First-principles data

At the r²SCAN molecular dynamics level, the recoil ejection of O from the surface of surface obtained by adding 9.1 O atoms per nm² to bare Cu(111) (PKA: outermost O with 3 O–Cu bonds to the surface, E_PKA = 6.88 eV, direction: outward normal, cell: 0.66 nm², temperature: 0 K, one trajectory) shows a peak retarding force on the recoiling oxygen atom of 5.08 eV/Å, an O rise at F_max of 0.89 Å, an off-normal flight angle at the point of O escape of 9 °, a lateral kinetic energy of the O atom as it clears the surface of 0.01 eV, a slab kinetic energy as the O atom clears the surface of 0.37 eV and a max atomic displacement (slab atoms, at the time of O escape) of 0.32 Å.

At the r²SCAN molecular dynamics level, the recoil ejection of O from the surface of initially bare β-Si3N4(10-10), then modified (2 N replaced by 3 O: 0.8 per nm²) (kick along the outward normal to the O atom, which has 2 O-Si bonds to the surface and is outermost, 1.32 nm² cell at 0 K, one trajectory after a recoil of 9.445 eV) shows a peak retarding force on the recoiling oxygen atom of 6.92 eV/Å, an O rise at F_max of 0.62 Å, an off-normal flight angle at the point of O escape of 11 °, a lateral kinetic energy of the O atom as it clears the surface of 0.01 eV, a slab kinetic energy as the O atom clears the surface of 0.65 eV and a max atomic displacement (slab atoms, at the time of O escape) of 1.12 Å.